Simulation summary

Within r2SCAN+U, Cu3Mn(PO4)4 in Pm is found to have a number of electrons in occupied 3d states per Cu atom of 9.0, a band center ε_3d − E_VBM of occupied Cu states of -4.20 eV, a number of electrons in occupied 3d states per Mn atom of 4.8, a band center ε_3d − E_VBM of occupied Mn states of -4.29 eV, a number of electrons in occupied 3p states per P atom of 1.0 and a band center ε_3p − E_VBM of occupied P states of -5.31 eV.